Simulation summary

At the DFT (r2SCAN) level, O_i near the a-ZrO2/a-Al2O3 interface (d = 5.3 Å into a-ZrO2 (interface 1), coordination 1 O + 2 Zr for charge +2 and 3 Zr for charge -2) (remark: one site in one model; the glass itself may hold the carrier; the same calculation in HSE06 missed its lab check) shows a transition level above valence band of amorphous ZrO2 (+1/0) of 0.64 eV.
At the hybrid DFT (HSE06) level, O_i near the a-ZrO2/a-SiO2 interface (within amorphous ZrO2, 0.8 Å off interface 1, attached to 2 O in charge state q = +2, to 3 Zr in charge state q = -2) (remark: one site in one model; a metastable level; the defect moves or rebonds away from this site; not converged with the cell's size; its depth differs with its charge; this method missed its lab check) shows a transition level above valence band of amorphous ZrO2 (0/-1) of 2.26 eV, a transition level below conduction band of amorphous ZrO2 (0/-1) of 2.81 eV, a transition level above valence band of amorphous SiO2 (0/-1) of 2.95 eV, a transition level below conduction band of amorphous SiO2 (0/-1) of 4.52 eV, a transition level above valence band of amorphous ZrO2 (-1/-2) of 1.17 eV and a transition level below conduction band of amorphous ZrO2 (-1/-2) of 3.89 eV.